Computed values

[rVV10] Re1 S1 Se3 Ti1 (P3m1): elastic modulus C13 = 12.32 GPa, elastic modulus C33 = 70.62 GPa, elastic modulus C44 = 10.61 GPa, largest local spin magnetic moment μ_spin = 0.260 μ_B, νH = 0.333
[SevenNet-0 (machine-learned potential)] Cu2 Ni3 Pt1 (C2/m): ΔEf = -0.03 eV per atom
[DFT-PBEsol] Al3 Ir2 Pt1 Ti3 (P-62m): bulk modulus = 186 GPa
[DFT-r2SCAN] In4As3Bi (Amm2): unit-cell edge length a = 4.422 Å, b lattice parameter = 8.888 Å, c = 12.56 Å, theoretical density = 6.006 g/cm3, mean NN distance = 2.681 Å
[BEEF-vdW] Al2 Ru1 Ti1 (P-6m2): lowest optical phonon frequency at Γ (imaginary shown as negative) = 135.3 cm⁻¹
[DFT (LDA)] Mg1 N1 O1 Y1 (P4/mmm): Hill-averaged shear modulus GH = 122.5 GPa, isotropic Young's modulus in the Voigt–Reuss–Hill (VRH) scheme = 295.9 GPa, elastic modulus C11 = 308.7 GPa, elastic modulus C12 = 76.38 GPa, elastic modulus C13 = 93.04 GPa
[mBEEF] Rb2InScS4 (P2/m): ΔEf = -1.46 eV per atom
[MS2] Ag3 Fr1 P2 Rb2 (R-3m): ΔEf = -0.29 eV per atom